DFT results

MnFe6In3GaTiO18 (Pnn2), transition: Curie by HSE06 fit to orders -> HSE06 Weiss constant from a fit to ordered spin states -1101 K
Na<sub>6</sub>Li<sub>2</sub>Co<sub>5</sub>MnW<sub>6</sub>O<sub>28</sub> (Cm), transition: Curie by HSE06 fit to orders -> HSE06 Weiss constant from a fit to ordered spin states -146 K
LiNiOF (Pmc2<sub>1</sub>), transition: Néel by HSE06 fit to orders -> HSE06 Weiss constant from a fit to ordered spin states 5 K
BaCu<sub>2</sub>O<sub>3</sub> (I4<sub>1</sub>/amd), transition: Néel by HSE06 fit to orders -> HSE06 Weiss constant from a fit to ordered spin states -65 K
Mn<sub>3</sub>CrO<sub>6</sub> (Ia-3), transition: either by HSE06 fit to orders -> HSE06 Weiss constant from a fit to ordered spin states 23 K